DFT results

HSE06 on r2SCAN geometries gives an O atom (bonded to 2 Ga and 1 Zn; 3.21 Å from the defect) at an O vacancy with one H 3.9 Å away (charge -1; as H on metal; the missing O was bonded to 3 Ga; the metals nearest to the vacant site are Ga at 1.3 Å, Ga at 1.5 Å, Zn at 1.8 Å, Zn at 3.2 Å and Zn at 3.3 Å) in Ga-Zn-O in the amorphous phase (Ga:Zn at. ratio 1:1) (remark: such values missed their lab check; a learned potential made the glass; metals trap two of the electrons) a ¹⁷O quadrupole coupling constant (C_Q) of 5.90 MHz.
r2SCAN with semicore states predicts that an O atom (bonded to 1 In, 1 Ga and 1 Zn at 1.91 to 2.44 Å) in amorphous In-Ga-Zn oxide (In:Ga:Zn = 1:4:1) (defect-free, quenched sample 3) (remark: such values missed their lab check; a learned potential made the glass) has a ¹⁷O quadrupole coupling constant (C_Q) of 5.17 MHz.
LAK on r2SCAN geometries predicts that an O atom (of a hydroxyl; neighbours Ga at 1.98 Å (which has 5 O), In at 2.16 Å (6 O), In at 2.51 Å (7 O); H at 1.002 Å; 1.0 Å from the defect) at interstitial H (charge +1; as a hydroxyl; nearest metals Ga at 2.3 Å, Ga at 2.4 Å, In at 2.5 Å, Ga at 3.0 Å and In at 3.0 Å) in In-Ga-O in the amorphous phase (In:Ga at. ratio 1:2) (remark: such values missed their lab check; a learned potential made the glass; the sign means little, as η is near 1) has a ¹⁷O quadrupole coupling constant (C_Q) of -4.32 MHz and an EFG tensor asymmetry of 0.94.
r2SCAN gives an O atom (bonded to 3 Ga; 2.49 Å from the defect) at interstitial H (charge -1; as a hydroxyl; nearest metals Ga at 2.6 Å, Ga at 2.6 Å, Ga at 2.7 Å, Ga at 2.8 Å and Ga at 3.0 Å) in In-Ga-O in the amorphous phase (In:Ga at. ratio 1:5) (remark: such values missed their lab check; a learned potential made the glass; metals trap two of the electrons, and in HSE06 such forms are almost never as stable as charge +1; includes a lasting rearrangement of the glass) a ¹⁷O quadrupole coupling constant (C_Q) of 4.26 MHz and an EFG tensor asymmetry of 0.20.
LAK on r2SCAN geometries predicts that an O atom (bonded to 2 In and 2 Zn; 2.98 Å from the defect) at interstitial H (charge -1; as a hydroxyl; nearest metals Zn at 2.4 Å, In at 2.5 Å, Zn at 2.8 Å, Zn at 2.8 Å and Zn at 2.9 Å) in amorphous In-Zn oxide (In:Zn = 2:1) (remark: such values missed their lab check; a learned potential made the glass; it may ionize in a larger cell; metals trap two of the electrons, and in HSE06 such forms are almost never as stable as charge +1; includes a lasting rearrangement of the glass) has a ¹⁷O quadrupole coupling constant (C_Q) of 2.19 MHz.
LAK on r2SCAN geometries predicts that an O atom (bonded to 2 In, 1 Ga and 1 Zn; 3.77 Å from the defect) at interstitial H (charge +1; as a hydroxyl; nearest metals Zn at 2.2 Å, Zn at 2.4 Å, Zn at 2.4 Å, Zn at 2.5 Å and Zn at 3.2 Å) in amorphous In-Ga-Zn oxide (In:Ga:Zn = 2:1:3) (remark: such values missed their lab check; a learned potential made the glass; includes a lasting rearrangement of the glass) has a ¹⁷O quadrupole coupling constant (C_Q) of -3.40 MHz.
r2SCAN with semicore states gives an O atom (bonded to 2 In, 1 Ga and 1 Zn at 1.87 to 2.23 Å) in amorphous phase of In-Ga-Zn-O with 2:3:1 cation stoichiometry (sample 8, generated by quenching, no defect introduced) (remark: such values missed their lab check; a learned potential made the glass) a ¹⁷O quadrupole coupling constant (C_Q) of 2.83 MHz.
HSE06 on r2SCAN geometries gives an O atom (bonded to 2 Ga and 1 Zn; 3.04 Å from the defect) at an O vacancy holding one H (charge +1; as H on metal; the missing O was bonded to 2 Ga and 1 Zn; nearest metals Ga at 1.8 Å, Zn at 2.1 Å, Ga at 2.7 Å, Ga at 3.6 Å and Ga at 3.6 Å) in Ga-Zn-O in the amorphous phase (Ga:Zn at. ratio 2:1) (remark: such values missed their lab check; a learned potential made the glass) a ¹⁷O quadrupole coupling constant (C_Q) of 6.78 MHz.
HSE06 on r2SCAN geometries gives an O atom (bonded to 2 In and 2 Zn; 3.06 Å from the defect) at interstitial H (charge -1; as H on metal; nearest metals In at 1.9 Å, In at 1.9 Å, Ga at 3.2 Å, Ga at 3.3 Å and Ga at 3.3 Å) in amorphous phase of In-Ga-Zn-O with 3:1:1 cation stoichiometry (remark: such values missed their lab check; a learned potential made the glass; usually not the lowest form at this charge; the sign means little, as η is near 1) a ¹⁷O quadrupole coupling constant (C_Q) of 2.99 MHz.
LAK on r2SCAN geometries gives an O atom (bonded to 4 Zn; 3.28 Å from the defect) at an O vacancy holding one H (charge -1; as H on metal; the missing O was bonded to 1 Ga and 2 Zn; nearest metals Zn at 1.5 Å, Ga at 1.6 Å, Zn at 1.9 Å, Ga at 3.2 Å and Zn at 3.2 Å) in Ga-Zn-O in the amorphous phase (Ga:Zn at. ratio 1:2) (remark: such values missed their lab check; a learned potential made the glass; metals trap two of the electrons, and in HSE06 such forms are almost never as stable as charge +1) a ¹⁷O quadrupole coupling constant (C_Q) of 0.95 MHz.
HSE06 on r2SCAN geometries predicts that an O atom (bonded to 3 Ga; 3.48 Å from the defect) at an O vacancy (charge +2; the missing O was bonded to 3 Ga; nearest metals Ga at 2.0 Å, Ga at 2.1 Å, Ga at 2.7 Å, Ga at 2.9 Å and Ga at 3.3 Å) in Ga-Zn-O in the amorphous phase (Ga:Zn at. ratio 5:1) (remark: such values missed their lab check; a learned potential made the glass; includes a lasting rearrangement of the glass) has a ¹⁷O quadrupole coupling constant (C_Q) of 4.02 MHz.
LAK on r2SCAN geometries predicts that an O atom (bonded to 3 In and 1 Ga; 3.20 Å from the defect) at an O vacancy holding two H (charge +2; as one H on metal and a hydroxyl; the missing O was bonded to 2 In and 1 Ga; nearest metals Ga at 1.8 Å, In at 2.3 Å, In at 2.9 Å, In at 3.7 Å and Ga at 3.7 Å) in In-Ga-O in the amorphous phase (In:Ga at. ratio 1:1) (remark: such values missed their lab check; a learned potential made the glass; the sign means little, as η is near 1) has a ¹⁷O quadrupole coupling constant (C_Q) of -1.38 MHz.
r2SCAN gives an O atom (bonded to 1 Ga and 2 Zn; to 1 In, 1 Ga and 2 Zn without the defect; 3.29 Å from the defect) at two interstitial H from a split H2 (charge 0; as one H on metal and a hydroxyl; the metals nearest to either H are Zn at 1.6 Å, Ga at 2.5 Å, Zn at 2.5 Å, Ga at 3.2 Å and In at 3.7 Å) in low-density a-InGaZnO4 model with ρ = 4.75 g·cm⁻³ (remark: such values missed their lab check; a learned potential made the glass) a ¹⁷O quadrupole coupling constant (C_Q) of 3.59 MHz and an EFG tensor asymmetry of 0.54.
r2SCAN gives an O atom (bonded to 3 In; to 3 In and 1 Ga without the defect; 2.46 Å from the defect) at an O vacancy (charge +2; the missing O was bonded to 4 In; nearest metals In at 2.5 Å, In at 2.6 Å, In at 2.7 Å, In at 2.8 Å and Ga at 2.9 Å) in In-Ga-O in the amorphous phase (In:Ga at. ratio 3:1) (remark: such values missed their lab check; a learned potential made the glass) a ¹⁷O quadrupole coupling constant (C_Q) of 5.46 MHz and an EFG tensor asymmetry of 0.78.
HSE06 on r2SCAN geometries predicts that an O atom (bonded to 1 Ga and 3 Zn; 3.34 Å from the defect) at an O vacancy (charge +2; the missing O was bonded to 1 Ga and 3 Zn; nearest metals Zn at 2.0 Å, Zn at 2.5 Å, Zn at 2.8 Å, Zn at 2.8 Å and Ga at 3.0 Å) in amorphous In-Ga-Zn oxide (In:Ga:Zn = 1:3:6) (remark: such values missed their lab check; a learned potential made the glass; includes a lasting rearrangement of the glass; the sign means little, as η is near 1) has a ¹⁷O quadrupole coupling constant (C_Q) of 2.25 MHz.
LAK on r2SCAN geometries gives an O atom (bonded to 4 In; 2.62 Å from the defect) at an O vacancy holding one H (charge +1; as H on metal; the missing O was bonded to 4 In; nearest metals In at 2.0 Å, In at 2.3 Å, In at 2.4 Å, In at 2.5 Å and In at 3.3 Å) in amorphous In-Ga oxide (In:Ga = 2:1) (remark: such values missed their lab check; a learned potential made the glass; includes a lasting rearrangement of the glass) a ¹⁷O quadrupole coupling constant (C_Q) of 1.84 MHz.
LAK on r2SCAN geometries predicts that an O atom (bonded to 2 In and 1 Ga at 1.84 to 2.13 Å) in amorphous phase of In-Ga-Zn-O with 3:2:1 cation stoichiometry (sample 6, generated by quenching, no defect introduced) (remark: such values missed their lab check; a learned potential made the glass) has a ¹⁷O quadrupole coupling constant (C_Q) of 5.45 MHz.
r2SCAN gives an O atom (bonded to 4 Zn; 3.55 Å from the defect) at interstitial H (charge +1; as a hydroxyl; nearest metals Zn at 2.3 Å, Zn at 2.4 Å, Zn at 2.5 Å, Zn at 2.6 Å and Zn at 3.1 Å) in amorphous In-Zn oxide (In:Zn = 1:5) (remark: such values missed their lab check; a learned potential made the glass) a ¹⁷O quadrupole coupling constant (C_Q) of -1.16 MHz and an EFG tensor asymmetry of 0.10.
r2SCAN gives an O atom (bonded to 2 Ga and 1 Zn; 3.55 Å from the defect) at interstitial H (charge +1; as a hydroxyl; nearest metals Ga at 2.3 Å, Zn at 2.4 Å, Zn at 2.5 Å, Zn at 2.7 Å and Ga at 2.9 Å) in amorphous phase of In-Ga-Zn-O with 1:3:2 cation stoichiometry (remark: such values missed their lab check; a learned potential made the glass; includes a lasting rearrangement of the glass) a ¹⁷O quadrupole coupling constant (C_Q) of 5.74 MHz and an EFG tensor asymmetry of 0.35.